Within DFT-PBE, Ga6Al2NP7 (Pm, #6) is found to have a shortest distance from P to its first shell of neighbours of 2.345 Å and a longest distance from P to its first shell of neighbours of 2.430 Å. Within DFT-PBEsol, Ga5P2As2Sb (Cm, #8) is found to have a shortest distance from P to its first shell of neighbours of 2.350 Å and a longest distance from P to its first shell of neighbours of 2.396 Å. Within DFT-PBEsol, Ga3Al2P4As (Cm, #8) is found to have a shortest distance from P to its first shell of neighbours of 2.354 Å and a longest distance from P to its first shell of neighbours of 2.373 Å. Ga3AlP4 (Cm, #8) was studied in DFT-PBE, where its shortest distance from P to its first shell of neighbours equals 2.377 Å and its longest distance from P to its first shell of neighbours equals 2.396 Å. Within DFT-PBE, In2Al2As2SbP (Pm, #6) is found to have a shortest distance from P to its first shell of neighbours of 2.414 Å and a longest distance from P to its first shell of neighbours of 2.635 Å. AlB2N2P (Cm, #8) was studied in r2SCAN+D3(BJ), where its shortest distance from P to its first shell of neighbours equals 1.806 Å and its longest distance from P to its first shell of neighbours equals 2.032 Å. Within DFT-PBE, Nb4AsP3 (C2, #5) is found to have a shortest distance from P to its first shell of neighbours of 2.532 Å and a longest distance from P to its first shell of neighbours of 2.578 Å. TaNbP2 (Pc, #7) was studied in DFT-PBEsol, where its shortest distance from P to its first shell of neighbours equals 2.510 Å and its longest distance from P to its first shell of neighbours equals 2.524 Å. TaNbAsP (Cm, #8) was studied in DFT-r2SCAN, where its shortest distance from P to its first shell of neighbours equals 2.521 Å and its longest distance from P to its first shell of neighbours equals 2.567 Å. In2Ga2AlP5 (Cm, #8) was studied in DFT-PBEsol, where its shortest distance from P to its first shell of neighbours equals 2.342 Å and its longest distance from P to its first shell of neighbours equals 2.547 Å. Within DFT-PBEsol, Ge2NPO (Cc, #9) is found to have a shortest distance from P to its first shell of neighbours of 2.274 Å and a longest distance from P to its first shell of neighbours of 2.305 Å. In3GaAlP2As3 (Cm, #8) was studied in DFT-r2SCAN, where its shortest distance from P to its first shell of neighbours equals 2.367 Å and its longest distance from P to its first shell of neighbours equals 2.571 Å. B5NP4 (Cm) was studied in DFT-PBEsol, where its shortest distance from P to its first shell of neighbours equals 1.914 Å and its longest distance from P to its first shell of neighbours equals 2.001 Å. Within DFT-PBEsol, Ga2Al2PAs3 (Cm, #8) is found to have a shortest distance from P to its first shell of neighbours of 2.371 Å and a longest distance from P to its first shell of neighbours of 2.395 Å. monoclinic NiP2 was studied in DFT-PBEsol, where its shortest distance from P to its first shell of neighbours equals 2.179 Å and its longest distance from P to its first shell of neighbours equals 2.226 Å. Within DFT-PBEsol, GaAl3P2As2 (Pm, #6) is found to have a shortest distance from P to its first shell of neighbours of 2.368 Å and a longest distance from P to its first shell of neighbours of 2.396 Å.